Computed values

Compound	Symmetry	Case	Theory	Remark	Result
gallium nitride	-	Sb dopant on a Ga site, total magnetic moment 0 μB for q = +2 and 1 μB for q = +1	DD-r2SCAN + one-dimensional multiphonon theory with HSE06 coupling	from an extrapolated curve; near or past the s-wave limit, so it only shows fast capture; such values missed their lab check badly, and real capture can be far faster	electron capture cross section by direct multiphonon emission at 300 K for the defect in charge state +2 7.9e-12 cm²
monoclinic HfO2	P21/c	W on Hf's site, net spin 1 μB at charge +1 and 2 μB at charge 0	HISS + one-dimensional multiphonon theory with HSE06 coupling	other routes probably dominate; such values missed their lab check badly, and real capture can be far faster	electron capture cross section by direct multiphonon emission at 300 K for the defect in charge state +1 7.5e-20 cm²